Calculated properties

GaSb (space group F-43m) (in tension along [221], other stresses relaxed) was studied in r2SCAN, where its bond distance r_Ga–Sb (bond with the largest elongation, ε_tensile = 0%) equals 2.657 Å, its bond distance r_Ga–Sb (bond with the largest elongation, ε_tensile = 1%) equals 2.670 Å, its bond distance r_Ga–Sb (bond with the largest elongation, ε_tensile = 2.5%) equals 2.692 Å, its bond distance r_Ga–Sb (bond with the largest elongation, ε_tensile = 5%) equals 2.731 Å, its bond distance r_Ga–Sb (bond with the largest elongation, ε_tensile = 7.5%) equals 2.773 Å and its bond distance r_Ga–Sb (bond with the largest elongation, ε_tensile = 10%) equals 2.817 Å.